DFT results

PBEsol run on Ti2PtSi2 (P4/mbm) finished: single-crystal elastic constant C33 = 226.4 GPa, single-crystal elastic constant C44 = 125.0 GPa, Poisson's ratio (Hill) = 0.258, longitudinal sound speed in the polycrystalline material = 6.372 km/s, polycrystalline transverse sound velocity = 3.639 km/s, θD from the mean sound velocity = 493.9 K
PBEsol run on Pb4GeTe5 (No. 139) finished: single-crystal elastic constant C33 = 130.6 GPa, single-crystal elastic constant C44 = 15.08 GPa, Poisson's ratio (Hill) = 0.241, longitudinal sound speed in the polycrystalline material = 3.235 km/s, polycrystalline transverse sound velocity = 1.889 km/s, θD from the mean sound velocity = 196.5 K
rVV10 run on SnHgSe2 (No. 186) finished: single-crystal elastic constant C33 = 70.21 GPa, single-crystal elastic constant C44 = 4.36 GPa, Poisson's ratio (Hill) = 0.400
PBEsol run on anti-Ruddlesden-Popper Ca4Sb2O (No. 139) finished: single-crystal elastic constant C33 = 94.96 GPa, single-crystal elastic constant C44 = 28.15 GPa, Poisson's ratio (Hill) = 0.231, longitudinal sound speed in the polycrystalline material = 5.005 km/s, polycrystalline transverse sound velocity = 2.958 km/s, θD from the mean sound velocity = 334.1 K
PBEsol run on ZnAl6SiN8 (No. 111) finished: single-crystal elastic constant C33 = 270.1 GPa, single-crystal elastic constant C44 = 167.3 GPa, Poisson's ratio (Hill) = 0.259, longitudinal sound speed in the polycrystalline material = 9.855 km/s, polycrystalline transverse sound velocity = 5.618 km/s, θD from the mean sound velocity = 850.3 K
PBEsol run on Ag2LiRhH6 (P-3m1) finished: single-crystal elastic constant C33 = 59.43 GPa, single-crystal elastic constant C44 = 3.82 GPa, max. Γ phonon freq. (computed cell) = 1794 cm⁻¹, Poisson's ratio (Hill) = 0.404, longitudinal sound speed in the polycrystalline material = 3.372 km/s, polycrystalline transverse sound velocity = 1.354 km/s
PBEsol run on Li4NBr (No. 166) finished: single-crystal elastic constant C33 = 73.94 GPa, single-crystal elastic constant C44 = 26.94 GPa, Poisson's ratio (Hill) = 0.215, longitudinal sound speed in the polycrystalline material = 5.583 km/s, polycrystalline transverse sound velocity = 3.363 km/s, θD from the mean sound velocity = 466.0 K
PBEsol run on BaNiRhGe2 (No. 119) finished: single-crystal elastic constant C33 = 70.72 GPa, single-crystal elastic constant C44 = 46.67 GPa, unscreened plasma energy averaged over polarisation directions = 3.487 eV, Drude ħω_p (ab-plane component) = 3.766 eV, intraband plasma frequency ωp (E ∥ c) = 2.850 eV, directionally averaged resistivity–mean free path product = 16.16 10⁻¹⁶ Ω m²